PBE spin-spin tensor predicts that VV⁰ (side Ge, back Sn) in 3C-SiC at strain ε = (+1.5, −1.3, −1)% has a zero-field splitting parameter D of 1514 MHz and a zero-field splitting parameter E of 152 MHz.